Simulation summary

We ran r2SCAN on Hf3TiC4 (Pm-3m, no. 221) and found that its lattice constant a is 4.572 Å.

We ran PBE on Zr2VCoH6 (Amm2, no. 38) and found that its lattice constant a is 4.432 Å, its lattice constant b is 3.576 Å and its lattice constant c is 10.59 Å.

We ran r2SCAN+D3(BJ) on Mo4S5Te3 (P3m1, no. 156) and found that its lattice constant a is 3.296 Å and its lattice constant c is 26.10 Å.

We ran PBE on bcc iron and found that its lattice constant a is 2.830 Å, its density is 8.182 g/cm³, its mean distance to the nearest neighbour is 2.451 Å and its mean distance from Fe to its 8 nearest neighbours is 2.451 Å. Measurements on it find a = 2.867 Å (α, bcc) and a density of 7.86 g/cm³ (pure).

We ran PBEsol on a fluorine-on-oxygen substitution in SiGeN2O (P2_1, no. 4) (with 25% fluorine) and found that its lattice constant a is 5.560 Å, its lattice constant b is 4.981 Å, its lattice constant c is 5.522 Å, its mean distance from the doped site to its 2 nearest neighbours is 2.069 Å and its change in volume per atom is 4.051 %.

We ran PBEsol on MgPtTiO4 (Imma, no. 74) and found that its lattice constant a is 5.710 Å, its lattice constant b is 5.909 Å, its lattice constant c is 9.838 Å, its density is 6.628 g/cm³, its mean distance to the nearest neighbour is 1.991 Å and its mean distance from Ti to its 6 nearest neighbours is 2.000 Å.

We ran r2SCAN on Sn2SiGe3 (P3m1, no. 156) and found that its lattice constant a is 4.198 Å and its lattice constant c is 10.31 Å.

We ran r2SCAN on a phosphorus-on-nitrogen substitution (site 3 of 4) in Hf8N5 (P-4m2, no. 115) (on 1 of 10 sublattice sites) and found that its lattice constant a is 4.563 Å, its lattice constant c is 9.179 Å, its mean distance from the doped site to its 6 nearest neighbours is 2.399 Å and its change in volume per atom is 3.917 %.

When a fluorine-on-oxygen substitution in manganese(II) oxide (MnO) (R-3m, no. 166) (on 1 of 14 sublattice sites) is calculated with PBE, the lattice constant a is 3.191 Å, the lattice constant c is 7.471 Å, the mean distance from the doped site to its 6 nearest neighbours is 2.379 Å and the change in volume per atom is 0.898 %.

When a silver-on-nickel substitution (9-fold site) in Ni2Al5 (P6_3/mmc, no. 194) (on 1 of 8 sublattice sites) is calculated with r2SCAN, the lattice constant a is 7.905 Å, the lattice constant c is 7.394 Å, the mean distance from the doped site to its 9 nearest neighbours is 2.581 Å and the change in volume per atom is 3.329 %.

When SiO2 (P213) is calculated with r2SCAN, the lattice constant a is 7.098 Å. In the lab, it shows a = 7.12 Å (high-cristobalite, high-temperature form).

When InAlO3 (R32) is calculated with PBEsol, the lattice constant a is 5.189 Å, the lattice constant c is 13.61 Å, the density is 5.961 g/cm³, the mean distance to the nearest neighbour is 1.973 Å and the mean distance from In to its 6 nearest neighbours is 2.179 Å.